First-principles data

At the r2SCAN+rVV10 level, CdHf2 [I4/mmm, #139] shows a ΔH_f of -0.1 eV per atom.

At the WC level, GaAl5In6P10As2 [P1, #1] (remark: doubtful: it includes the strain energy of another functional's geometry) shows a ΔH_f of -0.4 eV per atom.

According to SevenNet-0 (machine-learned potential), TaVN2 [Amm2] has a ΔH_f of -1.0 eV per atom.

At the DFT (PBE) level, Ga4PAs2Sb [Pmm2, #25] (remark: doubtful: it includes the strain energy of another functional's geometry) shows a ΔH_f of -0.3 eV per atom.

According to DFT (PBEsol), Ti3Sn [Cmcm] has a ΔH_f of -0.4 eV per atom.

According to DFT (PBE), Ni2SrGe2 [I4/mmm, #139] (remark: doubtful: it includes the strain energy of another functional's geometry) has a ΔH_f of -0.5 eV per atom.

At the DFT (r2SCAN) level, Ti3WO8 [C222, #21] (remark: doubtful: it includes the strain energy of another functional's geometry) shows a ΔH_f of -2.9 eV per atom.

Experiment gives GeSb2Te4 (layered tetradymite-like, R-3m) a formation enthalpy of -79.14 kJ/mol (298 K, silver-saturated, extrapolated from 455-505 K, EMF of galvanic cells). According to PET-OMat-S (machine-learned potential), GeSb2Te4 [R3m] (remark: doubtful: it includes the strain energy of another functional's geometry) has a ΔH_f of -0.1 eV per atom.

Experimentally, InN (P63mc) has a formation enthalpy of -17 kJ/mol. According to PET-OMat-S (machine-learned potential), rock-salt InN [Fm-3m] has a ΔH_f of 0.2 eV per atom.

According to PET-OMAD-S (machine-learned potential), L12-ordered Au3Ag has a ΔH_f of 0.0 eV per atom.

According to BLYP, MgZnSi2N4 [Pc] has a ΔH_f of -1.1 eV per atom.

At the DFT-LDA level, Pb2Sr2As3Cl3 [Cm, #8] (remark: doubtful: it includes the strain energy of another functional's geometry) shows a ΔH_f of -1.1 eV per atom.

According to SevenNet-0+D3(BJ) (machine-learned potential), beta-TaNO has a ΔH_f of -2.0 eV per atom.

At the DFT (PBE) level, Ni2TiBe [P4/mmm, #123] (remark: doubtful: it includes the strain energy of another functional's geometry) shows a ΔH_f of -0.4 eV per atom.

At the DFT (PBEsol) level, SnGe5 [Imm2, #44] shows a ΔH_f of 0.0 eV per atom.

According to DFT (PBEsol), a two-dimensional (2D) nanosheet of Sn2ZrSe3S3 has a ΔH_f of -0.7 eV per atom.

At the PET-OMAD-S (machine-learned potential) level, a two-dimensional (2D) nanosheet of In4Te2SeS shows a ΔH_f of -0.4 eV per atom.

At the DFT (PBE) level, a sheet of HfZr2SeS5 (remark: doubtful: it includes the strain energy of another functional's geometry) shows a ΔH_f of -1.5 eV per atom.

At the SevenNet-0 (machine-learned potential) level, a two-dimensional (2D) nanosheet of Sn2Ta2Se7S shows a ΔH_f of -0.6 eV per atom.

At the PET-MAD-S 1.6+D3(BJ) (machine-learned potential) level, HfTiBrCl7 [P1] shows a ΔH_f of -2.0 eV per atom.

According to vdW-DF-C09, Ge3Sn3N8 [Pm] has a ΔH_f of 0.0 eV per atom.

According to MACE-MPA-0 (machine-learned potential), TiW4 [C2/m] has a ΔH_f of -0.1 eV per atom.

At the PET-OMAD-S (machine-learned potential) level, SiGe [R-3m, #166] shows a ΔH_f of 0.0 eV per atom.

According to DFT (PBEsol), Ni3Cu3Sn2 [P-6m2] has a ΔH_f of -0.1 eV per atom.